First-principles data

Formula; Symmetry; Functional; Incompressibility [GPa]
TaRh4Al5 intermetallic; P4/mmm, tetragonal; DFT (r2SCAN); 202